With r2SCAN+rVV10//rev-vdW-DF2, we obtain for the reaction (CH3)3CN* → CH3C(CH2)(CH3)N* + H* on Si-terminated hexagonal MoSi2(10-11) (remark: not checked against measurements) a reaction energy at infinite separation of the adsorbed species of 0.11 eV.
Calculations on the bond-breaking step CHC* → C2* + hydrogen adatom on ruthenium (0001) with a preadsorbed CO density of 7.9 nm⁻² (1.02 nm² surface supercell) with optB88-vdW//rev-vdW-DF2 (remark: not checked against measurements) yield a reaction energy at infinite separation of the adsorbed species of 0.80 eV.